DFT results

## adlayer of NH on the Si termination of TaSi2(10-12), 1.53 nm² cell
rev-vdW-DF2 results
remark: the surface itself rearranges
Φ at 9.8 adsorbates per nm²: 3.22 eV
mean Bader charge per adsorbate at 9.8 per nm²: -1.42 e
Φ at 11.8 adsorbates per nm²: 3.46 eV
mean Bader charge per adsorbate at 11.8 per nm²: -1.41 e
Φ at 13.8 adsorbates per nm²: 3.51 eV
mean Bader charge per adsorbate at 13.8 per nm²: -1.42 e

## F adlayer on the Ni(111) surface, 0.85 nm² cell
rev-vdW-DF2 results
Φ at 16.5 adsorbates per nm²: 7.77 eV
mean Bader charge per adsorbate at 16.5 per nm²: -0.57 e
Φ at 18.9 adsorbates per nm²: 7.96 eV
mean Bader charge per adsorbate at 18.9 per nm²: -0.56 e

## NH2(ads) on Pt(111), 1.29 nm² cell
rev-vdW-DF2 results
Φ at 0.8 adsorbates per nm²: 5.44 eV
mean Bader charge per adsorbate at 0.8 per nm²: -0.12 e
Φ at 3.1 adsorbates per nm²: 4.11 eV
mean Bader charge per adsorbate at 3.1 per nm²: -0.16 e
Φ at 4.7 adsorbates per nm²: 3.43 eV
mean Bader charge per adsorbate at 4.7 per nm²: -0.19 e

## B adlayer on the Ru(10-11) surface, 0.93 nm² cell
rev-vdW-DF2 results
remark: lies above a mixture of thinner and denser layers in rev-vdW-DF2
Φ at 9.7 adsorbates per nm²: 5.45 eV
mean Bader charge per adsorbate at 9.7 per nm²: -0.02 e

## surface-bound OH on the mixed Al/Ni-terminated (110) plane of NiAl, 0.94 nm² cell
rev-vdW-DF2 results
remark: lies above a mixture of thinner and denser layers in rev-vdW-DF2
Φ at 4.3 adsorbates per nm²: 3.55 eV
mean Bader charge per adsorbate at 4.3 per nm²: -0.90 e
Φ at 6.4 adsorbates per nm²: 3.66 eV
mean Bader charge per adsorbate at 6.4 per nm²: -0.85 e
Φ at 8.5 adsorbates per nm²: 4.20 eV
mean Bader charge per adsorbate at 8.5 per nm²: -0.83 e

## pseudomorphic molybdenum on a bare TiC (100) surface, 1 monolayer
r²SCAN+rVV10 results
work function (WF): 4.08 eV
nearest-neighbor distance from the first layer to substrate C: 1.96 angstrom
atoms-in-molecules (AIM) charge per atom of the first layer: 0.13 e
surface-layer spin moment per atom, magnitude, from Hirshfeld analysis: 0.00 μ_B
top-layer εd relative to EF: -0.03 eV

## CoSi2 (space group Fm-3m), free-standing [100] NW (diameter 1.04 nm), 36 atoms per repeat, as Co12Si24
RPBE on rescaled r²SCAN geometries results
remark: this method missed its lab check on elements' work functions
WF: 4.41 eV

## surface-bound CH on the mixed Hf/N-terminated (100) plane of HfN, 1.03 nm² cell
rev-vdW-DF2 results
remark: lies above a mixture of thinner and denser layers in rev-vdW-DF2; the program warned about an electronic state
Φ at 3.9 adsorbates per nm²: 3.29 eV
mean Bader charge per adsorbate at 3.9 per nm²: -0.57 e

## CH2CHCHCH2(ads) on Ir(111), 1.03 nm² cell
rev-vdW-DF2 results
Φ at 1.0 adsorbates per nm²: 4.93 eV
mean Bader charge per adsorbate at 1.0 per nm²: -0.14 e
Φ at 1.9 adsorbates per nm²: 4.53 eV
mean Bader charge per adsorbate at 1.9 per nm²: -0.25 e
Φ at 2.9 adsorbates per nm²: 4.43 eV
mean Bader charge per adsorbate at 2.9 per nm²: -0.32 e

## one Zn atom on free-standing graphene with a six-atom hole (one ring) whose 6 rim atoms each carry one F, where it lands, in a periodic sheet of 72 atoms
r²SCAN+rVV10 results
E_vac − EF on the atom's side: 4.41 eV

## RuAl (space group Pm-3m), free-standing [100] NW (diameter 1.84 nm), 60 atoms per repeat, as Al30Ru30
RPBE on rescaled r²SCAN geometries results
remark: this method missed its lab check on elements' work functions
WF: 4.20 eV

## P adlayer on the Rh(111) surface, 1.01 nm² cell
rev-vdW-DF2 results
remark: the surface itself rearranges
Φ at 19.9 adsorbates per nm²: 4.89 eV
mean Bader charge per adsorbate at 19.9 per nm²: 0.06 e